Within r²SCAN, Tl-doped In2O3 (Ia-3, 6.25% of In sites substituted, 1.9×10²¹ cm⁻³) (periodic array of neutral dopants, site beside 6 O, at the undoped r2SCAN lattice, site symmetry 2, no spin-orbit coupling) (remark: not checked against measurements; another form is close in energy, and other methods may prefer it) is found to have a folding-corrected conduction band slope dE/dk relative to the undoped band's, at the energy one electron per dopant would fill up to of 0.96, an unfolded CB spectral weight at E_F assuming 1 e⁻ per dopant of 87 %, a Tl character of the CB (at E_F for 1 e⁻ per dopant) of 14 % and a CB weight on replaced host atom (undoped, at E_F for n = N_dopant) of 3.4 %.

Within optB88-vdW//rev-vdW-DF2, cyclo[C(CHC)CCHCHCH] adsorbed on Al-terminated RuAl(100) (remark: the same calculation in rev-vdW-DF2 missed its lab check) is found to have a reaction energy of formation from gaseous CH4 and gaseous H2 of 8.68 eV.

An N atom (in C7H12NOZr; bonded to 2 C and Zr, and to Zr of the surface) of the adsorbed product of the step O-Zr(C5H5)(NMe2)2* + H2O → O-Zr(C5H5)(NMe2)(OH)* + HNMe2 (earlier: ZrCp(NMe2)3 binds at O-H and loses NMe2 as HNMe2) on (-111)-oriented monoclinic ZrO2 after surface hydroxylation (4.5 × 10¹⁴ OH/cm² in bridging sites) (coverage 0.75 per nm²) was studied in PBEsol ΔSCF on r²SCAN+rVV10 geometries (remark: its lab check passed, but had no case like this; the product may have lower forms), where its N 1s XPS peak position on a binding-energy scale zeroed at the adsorbate-free surface's vacuum level and calibrated with one measured line equals 402.84 eV.

Within r²SCAN + dilute-defect thermodynamics, interstitial Si in YSi [Cmcm] (remark: not checked against measurements) is found to have a low-temperature effective formation energy at exact stoichiometry of 3.22 eV.

HfO2 in the tetragonal P42/nmc phase (clamped to the polar phase's (011) plane at +2% biaxial strain, in its own lowest orientation) was studied in r²SCAN+rVV10 (remark: the tetragonal cell is distorted, and is tetragonal only on average), where its V per cation equals 33.77 Å^3 and its mean in-plane stress (tensile positive) equals 3.1 GPa.

Within rev-vdW-DF2//r²SCAN+rVV10, the reaction [C2H3O2]* + Hf(NMe2)4 → NMe2* + [C2H3O2]Hf(NMe2)3 (Hf(NMe2)4 = tetrakis(dimethylamido)hafnium) at a full inhibitor layer of acetic acid (bound by AcOH + OH* → C2H3O2* + H2O; 0.7 per nm²) on methylated amorphous SiO2 (a model of SiOCH), with 2.8 Si-CH3 and 1.4 OH per nm² (1.45 nm² cell) (remark: not checked against measurements; a higher saddle may lie on the way; an unconfirmed saddle; one patch of a glass that a learned potential made; the slab may have a lower form) is found to have an apparent activation energy relative to the separated reactants of 0.45 eV and a transition-state energy relative to the adsorbed state of 1.17 eV.

Within PBEsol ΔSCF on r²SCAN+rVV10 geometries, a C atom (in C4H10Al; bonded to 3 H and C; one of 2 alike) of reacted AlEt3 (split into C4H10Al (on O) and C2H5 (on Mo)) on Mo(110) with half a monolayer of O adsorbed at three-fold hollows in a (2×1) pattern (coverage 0.89 per nm²) (remark: its lab check passed, but had no case like this; other products may be lower) is found to have a BE(C 1s) relative to the Fermi edge with single-line experimental calibration of 284.19 eV.

the gas-phase reaction Al(iPr)3 + H2O → Al(iPr)2(OH) + C3H8 was studied in PBE0-D3(BJ) (remark: not checked against measurements; the reactants first form a complex; the barrier from the reactants' complex may be much higher), where its Δ‡H (one step, 298 K, from separated reactants) equals -29.4 kJ/mol and its activation entropy ΔS‡ at 298 K and 1 bar, elementary step, referenced to the isolated reactants equals -171 J/(mol K).

Within ωB97M-V//ωB97X-D3(BJ), gaseous Au(PH3) (name: (phosphine)gold) (remark: not checked against measurements; unsure, as CCSD(T) disagrees) is found to have a vertical electron detachment energy of the anion of 1.94 eV.

Within LAK on r²SCAN geometries, an In atom (neighbours O at 2.12, 2.16, 2.18, 2.22 and 2.33 Å; nearest metal Ga at 2.97 Å; 5.89 Å from the defect) at an O vacancy (charge +1; the missing O was bonded to 1 Ga and 2 Zn; nearest metals Ga at 1.8 Å, Zn at 1.9 Å, Zn at 2.2 Å, Zn at 3.2 Å and Zn at 3.5 Å) in InGaZnO4 in a low-density amorphous state at 5.53 g/cm³ (remark: a learned potential made the glass; this form is never the stable one in HSE06) is found to have a s-channel spin population in the atom's projector augmented-wave sphere of 0.021 electrons, a p contribution to the atom's net spin in its projector augmented-wave (PAW) sphere of 0.023 electrons and a d component of the site-projected spin magnetisation (PAW sphere) of 0.012 electrons.

Within LDA on r²SCAN geometries, shear displacement of 1/3[-12-10] across the (10-10) slip plane in Os [P6_3/mmc] (under 2% tensile biaxial strain in the plane) (remark: not checked against measurements) is found to have a γ_us (normal relaxation only) of 1777 mJ/m².

the gas-phase dissociative ionization e⁻ + Ru(allyl)Br → RuBr + allyl⁺ + 2 e⁻ was studied in CCSD(T)//ωB97X-D3(BJ) (remark: not checked against measurements), where its thermodynamic energy threshold E_thr at 0 K equals 11.35 eV.

Within optB88-vdW//r²SCAN+rVV10, HfI4 adsorbed on amorphous Si3N4 with 4.3 NH2 and 4.3 NH per nm² (1.16 nm² cell) (remark: not checked against measurements; includes a surface proton's move; one patch of a glass that a learned potential made; the slab has a lower form) is found to have an adsorption energy of the intact molecule, negative when bound of -2.28 eV.

Within rev-vdW-DF2, an ordered monolayer of the aminosilane C6H17NSi (O-H* + R-SiMe2(NMe2) → O-SiMe2R* + HNMe2, R = ethyl) on hydroxyl-terminated α-Al2O3(0001) (bridging OH, 15.3 nm⁻²) (2.04 molecules per nm², 2 per cell) (remark: not checked against measurements) is found to have a ΔE_rxn per molecule (vs uncoated surface + gas, negative if favourable) of -0.58 eV and an areal reaction energy ΔE/A (uncoated surface and gas as reference, ΔE < 0 favorable) of -1.2 eV/nm².

monoclinic Hf0.5Zr0.5O2, space group P21/c, doped with manganese (9.38% of cation sites) and containing 4.69% compensating oxygen vacancies (stress-free, one quasi-random Zr15Hf14Mn3O61 cell) was studied in GGA-PBEsol (remark: not checked against measurements), where its average ion-clamped dielectric constant ε_∞ equals 5.15.

Within a mean-field microkinetic model on rev-vdW-DF2 (worse than guessing on published processes), thermal ALD of CoAl on Al/Co-terminated CoAl(110) from Co(Me-amd)2, then Al(CH3CH(CH2)CH3)3 (doses: 10 Pa for 2 s then 100 Pa for 10 s, with 5 s purges, Me-amd: N,N'-dimethylacetamidinate) (remark: this model missed its lab check; the model has no sink for the precursor's carbon, so any that stays limits growth; no growth of CoAl, with solid C favoured; that may be false, as this functional puts deposition too far uphill) is found to have a net Al atom uptake per ALD cycle at 400 °C of 0.00 atoms/nm² and a net Co atom uptake per ALD cycle at 400 °C of 0.00 atoms/nm².

Substitutional fluorine in trigonal Te [P3_121] (with the pure elements as reservoirs) was studied in rev-vdW-DF2 with HSE06 band edges (remark: an unsure finite-size correction; not checked against measurements), where its defect formation energy E^f for a mid-gap Fermi level equals -1.56 eV and its lowest-formation-energy charge state at midgap equals -1 e.

gaseous ZnCl2(NCMe) (name: (acetonitrile)dichlorozinc) was studied in ωB97M-V//ωB97X-D3(BJ), where its chlorine 3p content of the orbital vacated by vertical electron removal equals 97 % and its r_rms of the orbital vacated on vertical ionisation equals 2.3 angstrom.

An O atom (bonded to 2 In and 2 Ga; 3.54 Å from the defect) at interstitial H (charge +1; as a hydroxyl; nearest metals Ga at 2.4 Å, In at 2.6 Å, In at 2.6 Å, In at 2.9 Å and Ga at 3.2 Å) in amorphous phase of In-Ga-Zn-O with 4:1:1 cation stoichiometry was studied in LAK on r²SCAN geometries (remark: such values missed their lab check; a learned potential made the glass), where its ¹⁷O quadrupole coupling C_Q (eQV_zz/h) equals 2.89 MHz.

Within transition-state theory on r²SCAN+rVV10, the reaction RuCp2 → C10H9Ru* + H* (by C-H scission, with the H going to the surface's N; RuCp2 = bis(cyclopentadienyl)ruthenium) at a full inhibitor layer of acetylacetone (enol) (bound by Hacac → C5H7O2* + ½ H2; 3.4 per nm²) on bare TiN(100) surface (1.78 nm² cell, gas at 10 Pa) (remark: not checked against measurements; from a constrained structure, not a true saddle; with estimated vibrations) is found to have an Arrhenius activation energy of the reaction from the adsorbed state at 250 °C of 5.35 eV, a log10 of the pre-exponential factor for the reaction from the adsorbed state in s⁻¹ at 250 °C of 12.8, a decadic logarithm of the rate coefficient in s⁻¹ for reaction out of the adsorbed state at 250 °C of -38.8 and a log10 of the reactive sticking probability at 250 °C of -50.5.

the reaction Ir(Me-amd)* → Ir(CH3NC(CH3)NCH2)* + H* on Ir(111) (Me-amd: N,N'-dimethylacetamidinate) was studied in harmonic transition-state theory on rev-vdW-DF2 (remark: this method missed its lab check on barriers), where its log10 of the forward rate coefficient in s⁻¹ at 200 °C equals 4.0, its log10 of the forward rate coefficient in s⁻¹ at 300 °C equals 5.3, its log10 of the forward rate coefficient in s⁻¹ at 400 °C equals 6.2 and its log₁₀(k_−1/s⁻¹), reverse step, per site with θ = 1 for each reacting adsorbate, T = 300 °C equals 3.9.

Within r²SCAN+rVV10, a zero-bias MIM junction of FE Hf0.5Zr0.5O2(001) (Pca2_1) with Cu(111) on both sides (8 cation planes thick, ordered alloy, fcc Cu strained to fit the film, abrupt single-domain model, polarization counted from cubic fluorite) (remark: this method missed its lab check; includes any change in the interface's bonding) is found to have a Φ_n(P away from electrode) − Φ_n(P toward electrode) of -0.47 eV, a switching-induced shift of the electron injection barrier, extrapolated to a thick film (P away from minus toward the electrode) of -0.40 eV and an effective interfacial screening length of -0.033 angstrom.

Within B3LYP-D4/C-PCM with 12 explicit outer waters, [TeO(HO2)3(OH)2]⁻(aq) (octahedral, singlet, ligand bound by 3 O, protonated at O ×3; ligand, in any protonation state: peroxide) is found to have a mean Te–O_ligand bond distance of 2.078 angstrom, an average Te–O distance to the oxo ligands of 1.879 angstrom, a mean bond length ⟨Te–OH⟩ of 1.971 angstrom, a number of solute–H···OH₂ hydrogen bonds to the outer waters of 4 and a number of HOH···solute hydrogen bonds from the outer waters of 7.

Within HSE, an O vacancy near the interface of SiO2 on 4H-SiC(11-20) (0.6 Å into the amorphous SiO2 from interface 2, at a site bonded to 1 C + 1 Si) (remark: one site in one model; this method missed its lab check) is found to have an isotropic C-13 HFC of the atom with the most spin, q = +1 of 100.9 MHz.